Simulation summary

- Sr4N2FCl (R-3m): r²SCAN E_f -1.90 eV atom⁻¹
- trigonal AgK2F3 (P-3m1, #164): GGA-PBEsol static relative permittivity 7.2
- Pd3Al (Cmmm): GGA-PBEsol mass density 10.04 g/cm³, mean nearest-neighbor separation 2.683 Å, a-axis lattice constant 5.501 Å, unit cell dimension b 7.114 Å, lattice constant c 2.928 Å, average of the 12 shortest interatomic distances from the Pd site 2.735 Å
- C6H10N2O4 (Ibam), at 1.5 GPa: r²SCAN+D4 theoretical minimum direct band gap 1.694 eV